DFT results

We ran r2SCAN+U on SrLaCrO4 (I4mm) (at 600 K) and found that its frequency below which heat is carried in 100 nm grains (50%) is 96 cm-1 and its frequency below which heat is carried in 100 nm grains (90%) is 398 cm-1.
We ran r2SCAN+U on double perovskite Ba2MnWO6 (Fm-3m) (at 300 K) and found that its frequency below which heat is carried in 100 nm grains (50%) is 93 cm-1 and its frequency below which heat is carried in 100 nm grains (90%) is 340 cm-1.
We ran r2SCAN+rVV10 on Ca4As2Se (Fd-3m, #227) (absolute temperature 600 K) and found that its frequency below which heat is carried in 100 nm grains (50%) is 48 cm-1 and its frequency below which heat is carried in 100 nm grains (90%) is 122 cm-1.
When bridgmanite (MgSiO3) (absolute temperature 300 K) is calculated with r²SCAN, the frequency below which heat is carried in 100 nm grains (50%) is 166 cm-1 and the frequency below which heat is carried in 100 nm grains (90%) is 460 cm-1.
When GaSi3C3N (Pm, #6) (absolute temperature 300 K) is calculated with r²SCAN, the frequency below which heat is carried in 100 nm grains (50%) is 260 cm-1 and the frequency below which heat is carried in 100 nm grains (90%) is 419 cm-1.
When double perovskite La2FeCrO6 (P21/c, #14) (absolute temperature 300 K) is calculated with r2SCAN+U, the frequency below which heat is carried in 100 nm grains (50%) is 68 cm-1 and the frequency below which heat is carried in 100 nm grains (90%) is 262 cm-1.
When luberoite (Pt5Se4) (absolute temperature 600 K) is calculated with r²SCAN, the frequency below which heat is carried in 100 nm grains (50%) is 57 cm-1 and the frequency below which heat is carried in 100 nm grains (90%) is 113 cm-1.
When ZrSnO4 (I-4m2, #119) (absolute temperature 600 K) is calculated with r²SCAN, the frequency below which heat is carried in 100 nm grains (50%) is 103 cm-1 and the frequency below which heat is carried in 100 nm grains (90%) is 293 cm-1.
We ran r2SCAN+U on KNiGa2(PO4)3·2H2O (C2/c) (at 300 K) and found that its frequency below which heat is carried in 100 nm grains (50%) is 59 cm-1 and its frequency below which heat is carried in 100 nm grains (90%) is 250 cm-1.
We ran r²SCAN on SrCaF2 (R-3m) (at 300 K) and found that its frequency below which heat is carried in 100 nm grains (50%) is 72 cm-1 and its frequency below which heat is carried in 100 nm grains (90%) is 151 cm-1.
We ran r2SCAN+rVV10 on ZnPSeS2 (C2/m, #12) (absolute temperature 300 K) and found that its frequency below which heat is carried in 100 nm grains (50%) is 40 cm-1 and its frequency below which heat is carried in 100 nm grains (90%) is 112 cm-1.
When Lu2Ti2O7 (C2/m) (at 600 K) is calculated with r²SCAN, the frequency below which heat is carried in 100 nm grains (50%) is 65 cm-1 and the frequency below which heat is carried in 100 nm grains (90%) is 443 cm-1.
We ran r²SCAN on NdAl3(BO3)4 (R32) (at 600 K) and found that its frequency below which heat is carried in 100 nm grains (50%) is 133 cm-1 and its frequency below which heat is carried in 100 nm grains (90%) is 350 cm-1.
When MgNiTi2O6 (R3, #146) (absolute temperature 300 K) is calculated with r2SCAN+U, the frequency below which heat is carried in 100 nm grains (50%) is 111 cm-1 and the frequency below which heat is carried in 100 nm grains (90%) is 263 cm-1.
When rhombohedral La2NiMnO6 (R-3) (at 300 K) is calculated with r2SCAN+U, the frequency below which heat is carried in 100 nm grains (50%) is 99 cm-1 and the frequency below which heat is carried in 100 nm grains (90%) is 362 cm-1.
We ran r²SCAN on Cu2ZnSiSe4 (Pmn21, #31) (absolute temperature 600 K) and found that its frequency below which heat is carried in 100 nm grains (50%) is 39 cm-1 and its frequency below which heat is carried in 100 nm grains (90%) is 83 cm-1.